Computed values

rhombohedral ZnCs4P2 [R-3m], (0001) surface plane / r²SCAN+U / specific surface energy 0.15 J/m^2
Cu3Ga3Te4Se2 [C2], (40-1) surface / r²SCAN+rVV10 / specific surface energy 0.56 J/m^2
monoclinic Pd5Si [C2/m], (110) surface plane / r²SCAN / specific surface energy 1.48 J/m^2
Y2CuGe3 [P6/mmm], (11-21) surface / r²SCAN+rVV10 / specific surface energy 1.23 J/m^2
rhombohedral SnInBr3 [R3c], (0001) surface plane / r²SCAN+rVV10 / specific surface energy 0.16 J/m^2
monoclinic ScBi3Se6 [P2_1/m], (10-1) surface plane / r²SCAN+rVV10 / specific surface energy 0.30 J/m^2
HoMn6Sn6 [P6/mmm], (0001) surface / r²SCAN / specific surface energy 0.83 J/m^2
rhombohedral Pd4Gd3 [R-3], (4-3-11) surface plane / r²SCAN / specific surface energy 1.19 J/m^2
Y3Au4Ga7 [Immm], (123) surface / r²SCAN / specific surface energy 0.93 J/m^2
monoclinic HgGeSe [P2_1/m], (11-1) surface plane / r²SCAN+rVV10 (remark: perhaps lowered by a distortion) / specific surface energy 0.38 J/m^2
hexagonal Ga9Ni2K [P-62m], (20-21) surface plane, ISPIN = 1 / r²SCAN / specific surface energy 0.75 J/m^2
orthorhombic Zn5MnZr6 [Immm], (010) surface plane, ISPIN = 1 / r²SCAN / specific surface energy 2.06 J/m^2
orthorhombic iron cobaltite (Co2FeO4) [Imma], (103) surface plane / r²SCAN (remark: may be polar) / specific surface energy 1.38 J/m^2
tetragonal SnInPd2Ba [P4/nmm], (001) surface plane / r²SCAN / specific surface energy 0.82 J/m^2
tetragonal PbGa2Te [I-42d], (116) surface plane / r²SCAN+rVV10 / specific surface energy 0.50 J/m^2
hexagonal AuScGe [P6_3mc], (11-23) surface plane / r²SCAN / specific surface energy 1.35 J/m^2
half-Heusler PdMgSb [F-43m], (331) surface plane / r²SCAN / specific surface energy 0.96 J/m^2
YPd3Se4 [Pm-3n], (211) surface / r²SCAN / specific surface energy 0.65 J/m^2
tetragonal SnZn2Se4 [I-42m], (100) surface plane / r²SCAN / specific surface energy 0.37 J/m^2
YBiO3 [R3c], (11-23) surface / r²SCAN (remark: perhaps lowered by a distortion) / specific surface energy 0.94 J/m^2
tetragonal Bi2Ag2Sr [P4/nmm], (102) surface plane / PBEsol / specific surface energy 0.58 J/m^2
orthorhombic Zn3Hf2 [Cmcm], (001) surface plane / r²SCAN / specific surface energy 1.84 J/m^2
trigonal CaSb4Te7 [P-3m1], (10-14) surface plane / r²SCAN+rVV10 / specific surface energy 0.42 J/m^2
chalcopyrite InAuSe2, (211) surface plane / r²SCAN (remark: perhaps lowered by a distortion) / specific surface energy 0.20 J/m^2